Calculated properties

When AuKCs₂F₆ [Fm3̄m] is calculated with MACE-MPA-0 (machine-learned potential), the average volume per atom is 21.4 A^3/atom.
We ran GGA-PBEsol on In5As2Sb3 [Imm2] and found that its average volume per atom is 31.9 A^3/atom.